Calculated properties

Task: estimate the DFT (PBEsol) result for orthorhombic ScTaIn2As2 (F222, No. 22) (+2.25% isotropic strain within the (001) plane).
Answer: longest As bond length in the first coordination shell 3.139 Å and strain perpendicular to the (001) plane -1.076 %